Formula, Space group, Case, Functional, Remark, EA [eV]
(010) Bi₄SeTe₅ surface, #12, 4.3 Å film, PBEsol, -, 4.6
(010) Ag₂GeSiS₄ surface, #31, 12.8 Å film, PBEsol, -, 3.9
scandium selenide Sc₂Se₃, #70, "(010) surface plane, 10.7 Å film", HSE06, -, 4.1
(001) SrTeO₄ surface, #15, 8.2 Å film, N12, -, 4.1
ZrPd2O6, P-31m, "(11-20) surface, 5.1 Å film", HSE06, -, 5.8
(112̄0) GaBAs₂ surface, #156, 3.7 Å film, PBEsol+D3(BJ), -, 4.0
(110) Cu₂SnSSe₂ surface, #36, 11.8 Å film, r2SCAN+D3(BJ)-ATM, -, 4.8
AsP₅, -, two-dimensional structure, LAK, doubtful, 4.0
(010) Cd₄HgS₃Se₂ surface, #160, 8.4 Å film, PBEsol, -, 4.5
In4S5Br, -, "sheet, middle pair", r2SCAN, doubtful, 4.6
lanthanum indium oxide LaInO₃, #11, "(010) surface plane, 8.2 Å film", r2SCAN+SOC, -, 2.4
(010) LaTaN₂O surface, #57, 8.4 Å film, PBEsol, -, 3.4
indium aluminum chloride InAlCl₆, #5, "two-dimensional structure, 2 layers", PBEsol+D3, -, 3.9
(100) In₄PAs₃ surface, #31, 6.4 Å film, HSE06, -, 4.3
rubidium calcium chloride RbCaCl₃, #127, "(100) surface plane, 11.0 Å film", HSE06, -, 1.9
hafnium zirconium titanium selenide Hf₂ZrTiSe₈, #3, "two-dimensional structure, 2 layers", LDA, -, 5.6
rubidium zinc phosphide RbZnP, #194, "(112̄0) surface plane, 4.1 Å film", LDA, -, 1.8
Sn₂GeS₂Se₄, #12, "two-dimensional structure, 1 layer", SCAN+rVV10, -, 5.5
magnesium zinc telluride MgZn₂Te₃, #20, "(110) surface plane, 5.9 Å film", HSE06, -, 3.3
silver copper indium selenide AgCuIn₂Se₄, #121, "(100) surface plane, 14.8 Å film", HSE06, -, 5.4
(100) CsTaSBr₄ surface, #5, 16.9 Å film, vdW-DF-cx, -, 4.6
HfPt₂S₂Se₄, #12, "two-dimensional structure, 1 layer", rev-vdW-DF2, -, 4.6
Bi₂OS₂, #12, "two-dimensional structure, 2 layers", r2SCAN+D3(BJ), -, 3.4
(001) AgSbS₂ surface, #13, 5.4 Å film, r2SCAN, -, 4.1